Calculated properties

Formula  System  Functional  Average nearest-neighbor distance ⟨dNN⟩ [angstrom]  Vertical distance between the top and bottom atoms [angstrom]  Minimum distance from Sn to its nearest neighbors [angstrom]  Distance from tin to the furthest atom in its first coordination sphere [angstrom]
SnS₂  freestanding sheet, biaxial in-plane strain ε = +4%  PBEsol  2.607  2.842  2.607  2.607